First-principles data

LiHS [P4122] was studied in r2SCAN meta-GGA, where its E_f equals -0.87 eV atom⁻¹. In experiments on LiHS (phase not stated), the formation enthalpy is -60.1 kcal/mol (298 K).

FeSbO3 [R-3] was studied in r²SCAN+rVV10, where its E_f equals -1.52 eV atom⁻¹.

Within r2SCAN meta-GGA, ErNiAl4 [Cmcm, no. 63] is found to have an E_f of -0.58 eV atom⁻¹.

Within DFT (PBE), La2Pt2Sb [P4/mbm, no. 127] is found to have an E_f of -1.13 eV atom⁻¹.

Cs5V2Cl9 [F222] was studied in r²SCAN+rVV10, where its E_f equals -2.12 eV atom⁻¹.

Within r2SCAN meta-GGA, PrMgZn4 [F-43m] is found to have an E_f of -0.23 eV atom⁻¹.

Within r2SCAN meta-GGA, KCoFeSe2 [I-4m2, no. 119] is found to have an E_f of -0.65 eV atom⁻¹.

Within r²SCAN+U, Ba6Cr5SiO16 [Pmn21, no. 31] is found to have an E_f of -2.79 eV atom⁻¹.